PBEsol run on V-Mo-Ir compound V₁₄MoIr [P4/mmm], neutral vanadium vacancy (site 5 of 5), 32-atom simulation cell finished: mean density of states in a window of roughly ±0.4 eV centred on EF = 1.265 states/eV per atom
HSE06 run on Mg4ZnSTe3Se [P1] finished: median energy of optical transitions = 6.306 eV, mixing energy relative to Mg₄ZnSSe₄ and Mg₄ZnSTe₄ in the P1 structure = 9.894 meV atom⁻¹
DD-r2SCANH run on Al₅N₃O₃ [Pmm2] finished: calculated width of the largest electronic gap close to EF = 6.662 eV, calculated highest occupied to lowest unoccupied eigenvalue gap = 6.662 eV
r2SCAN run on barium cobalt nitride BaCo₂N₂ [I4/mcm] finished: a = 6.025 Å, unit-cell parameter c = 9.018 Å
r2SCAN run on NiZrP2 [P4/nmm] finished: mean density of states in a window of roughly ±0.4 eV centred on EF = 0.484 states/eV per atom
BEEF-vdW run on barium zinc silicide BaZnSi [P6₃/mmc] (remark: doubtful: it includes the strain energy of another functional's geometry) finished: formation energy from the elements = -0.39 eV atom⁻¹
PBEsol run on L12 Rh₃Ta [Pm-3m], substitutional W impurity at the Rh site, substituted fraction x = 1/24 finished: substitution energy = 1.24 eV
SG4 run on ordered Mg₀.₅Hg₀.₂₅Zn₀.₂₅Te (11-20) [P3m1], t_film = 6.7 Å finished: valence band maximum below the vacuum level = 5.39 eV
PBEsol run on potassium calcium bromide K₂CaBr₄ [C2/m], (100) face, t_film = 6.1 Å finished: valence band maximum below the vacuum level = 5.98 eV
r2SCAN+D4 run on cesium sodium telluride CsNaTe [P4/nmm], (100) face, t_film = 13.1 Å finished: calculated minimum direct energy gap = 2.330 eV
HSE06 run on Mg-Pd-Au compound Mg₄PdAu₂, (0001) film, ~15 Å thick, indexed on the ordered crystal's axes, outermost Mg replaced by Cd finished: work function Φ = 3.93 eV
HSE06 run on CsCl-type RuSi [Pm-3m], Ca substituting for Ru, 1 in 16 finished: mean density of states in a window of roughly ±0.4 eV centred on EF = 0.156 states/eV per atom
TPSSh run on As₃In₅S₃ [Pm], substitutional Zn impurity at the In site (next to 4 As), substituted fraction x = 1/15 finished: calculated width of the largest electronic gap close to EF = 0.704 eV, calculated highest occupied to lowest unoccupied eigenvalue gap = 0.000 eV
rMS-RPBEl run on Ti-Pt-Ni-Zn compound TiPtNiZn [I-4m2] finished: average vF = 1.972 10⁵ m/s
PBEsol+D3(BJ) run on Ba4Bi2O [I4mm], (100) surface, 5.2 Å film (remark: doubtful: the cells may differ in a second way, such as a distortion that only some of them made, so their differences needn't come from the stated change) finished: calculated bandgap energy = 1.26 eV
PET-OMAD-S (machine-learned potential) run on TiHfTaSe6 [P1], neutral Ta vacancy, 36-atom cell, from the pure elements (remark: doubtful: it includes the strain energy of another functional's geometry) finished: defect formation enthalpy ΔHf = 3.27 eV
r2SCAN run on ordered Mg₀.₄Cd₀.₆S [Imm2] finished: calculated width of the largest electronic gap close to EF = 2.192 eV, calculated highest occupied to lowest unoccupied eigenvalue gap = 2.192 eV
r2SCAN run on titanium cobalt germanide TiCoGe [P6₃mc], (10-10) face, t_film = 10.3 Å finished: γ_surf = 2.50 J m⁻²
r2SCAN+D3(BJ) run on hafnium vanadium nitride HfVN₂ [P4/mmm] finished: cell volume per atom = 10.2 Å^3/atom
HISS run on zinc indium vanadium oxide ZnIn₂VO₆ [P1] (remark: doubtful) finished: calculated width of the largest electronic gap close to EF = 4.061 eV
PBEsol run on copper manganese gallium selenide CuMn₄GaSe₈ [I-4m2], neutral Ga-on-Mn antisite defect, 28-atom simulation cell finished: mean density of states in a window of roughly ±0.4 eV centred on EF = 0.606 states/eV per atom, degree of spin polarisation around EF = -8.17 %, net magnetic moment of the simulation cell (spin only) = 23.31 μB, maximum atom-resolved spin moment = 3.389 μB
SG4 run on Sr2Ag3GaAl4 [P-4m2], Zr substituting for Sr, 25% Zr finished: mean density of states in a window of roughly ±0.4 eV centred on EF = 0.435 states/eV per atom
SG4 run on Ba-Ag-Cu compound Ba₂AgCu [R3m], neutral Ba vacancy (site 1 of 2), 28-atom cell, μi = μi(pure element) (remark: doubtful: it includes the strain energy of another functional's geometry) finished: defect formation enthalpy ΔHf = 2.05 eV
LDA run on chalcopyrite silver aluminum disulfide [I-42d], substitutional Pt impurity at the Al site, substituted fraction x = 1/10 (remark: doubtful: it includes the strain energy of another functional's geometry) finished: substitution energy = 4.40 eV